Simulation summary

Calculations on InZn₂LaMg (I4̄m2, tetragonal) with MS0 yield an electronic density of states near the Fermi level (within about 0.2 eV) of 0.542 states/eV per atom.
Calculations on La2PdO2 (I4/mmm) with r2SCAN+D3(BJ)-ATM yield an average volume per atom of 20 Å³ per atom.
Calculations on the (110) facet of ReRb₂Br₆ (Fm3̄m, cubic) (11.1 Å film) with HSE06 (remark: not the ground state) yield a magnetic moment per atom of 0.3 μ_B/atom.
With EV93, we obtain for a neutral F monovacancy in LaSF (P6₃/mmc, hexagonal) (24-atom cell) a total magnetization of the cell of 0.942 μB and a largest local magnetic moment (spin contribution) of 0.114 μB.
With PBEsol, we obtain for the (112̄0) facet of Ca₂BaBr₆ (P3̄1m, trigonal) (11.0 Å film) a surface formation energy of 0.2 J/m².
With HSE12s, we obtain for the (112̄0) facet of Al₃AgTi₂ (P3m1, trigonal) (4.4 Å film) an E_vac − EF of 3.9 eV.
With PBEsol+D3(BJ), we obtain for a (001)-oriented film of Sn₂CuSr (about 9 Å thick, with Pb for the outermost Sn) an electronic density of states near the Fermi level (within about 0.2 eV) of 0.488 states/eV per atom.
Calculations on As substituting for Te in BaTe (Pm-3m) (1 in 16) with TASK yield a total magnetization of the cell of 0.939 μB and a largest local magnetic moment (spin contribution) of 0.250 μB.
Calculations on GaAl4P2Sb3 (Cm) with r2SCAN yield a computed VBM–CBM gap of 1.1 eV.
With r2SCAN+D4, we obtain for AuRbCsP (Ama2, orthorhombic) a directionally averaged hole effective mass (harmonic mean) of 1.432 m_e.
With TASK, we obtain for V₄N₅ (I4/m, tetragonal) an electronic density of states near the Fermi level (within about 0.4 eV) of 0.532 states/eV per atom.
Calculations on the (11-20) surface of Ba2Pt6SiAs (R-3m) (13.4 Å film) with HSE06 yield a computed VBM–CBM gap of 0.0 eV.
With optB86b-vdW, we obtain for a neutral W monovacancy (next to 4 Mo, 4 Ni and 4 W) in ordered W₁.₅Mo₁.₅Ni (P4mm, tetragonal) (32-atom cell) an electronic density of states near the Fermi level (within about 0.4 eV) of 0.918 states/eV per atom.
Calculations on an Au dopant on a Pd site in PdLa (Pnma, orthorhombic) (1 in 16) with HSE06 yield a ΔE_sub of 0.2 eV.
Calculations on a neutral Mg monovacancy (14-fold site) in PdMg₂ (I4₁/amd, tetragonal) (48-atom cell) with r2SCAN yield an electronic density of states near the Fermi level (within about 0.4 eV) of 0.364 states/eV per atom.
With PBEsol, we obtain for the (010) facet of ordered In₀.₅Ga₀.₅As (Pmc2₁, orthorhombic) (7.2 Å film) a surface formation energy of 0.5 J/m².